Calculated properties

GGA-PBEsol run on Mn_3/θ-TaN(0001):NH (1 ML, on the next N sites), lowest-energy 3D or upright configuration (remark: an idealized termination) finished: d_min(Mn-Mn) in the cluster = 2.32 angstrom, nearest-neighbor distance to a surface N atom = 1.90 angstrom, overall charge state of the cluster from Bader charge analysis = 1.25 e, net spin magnetisation of the cluster by Hirshfeld partitioning = 0.4 μ_B, cluster–substrate binding energy excluding the relaxation of the detached cluster (positive = bound) = 5.56 eV